DFT results

ordered Ge1.5Si1.5N4 (Pm, no. 6) ((010) in-plane biaxial strain of +2%, no out-of-plane cell relaxation) was studied in PBE+D3 (remark: doubtful), where its reciprocal of the direction-averaged inverse hole effective mass equals 1.678 m_e. tetragonal BaTiO3 (P4mm) (at 7.5 GPa) was studied in DFT (PBEsol) (remark: doubtful), where its reciprocal of the direction-averaged inverse hole effective mass equals 1.115 m_e. Within DFT (PBEsol), the yttrium niobium oxide YNbO4 (P-4m2, no. 115) (pressurized to 8 GPa) is found to have a reciprocal of the direction-averaged inverse hole effective mass of 1.288 m_e. ordered Cd0.2Hg0.2Zn0.6Te (Cc, no. 9) was studied in DFT (PBE), where its reciprocal of the direction-averaged inverse hole effective mass equals 0.094 m_e. SiGeO4 (P21) was studied in DFT (PBE) (remark: doubtful), where its reciprocal of the direction-averaged inverse hole effective mass equals 3.586 m_e. Within DFT-LDA, the indium aluminum oxide InAlO3 (R-3c, no. 167) is found to have a reciprocal of the direction-averaged inverse hole effective mass of 1.819 m_e. Within DFT (PBE), the strontium zirconium tin oxide Sr2ZrSnO6 (C2/m, no. 12) (biaxially strained by -0.75% in the (001) plane) (remark: doubtful) is found to have a reciprocal of the direction-averaged inverse hole effective mass of 2.165 m_e. Li2TeO3 (Cc, no. 9) (biaxially strained by -1% in the (100) plane) was studied in mBJ (remark: doubtful), where its reciprocal of the direction-averaged inverse hole effective mass equals 2.019 m_e.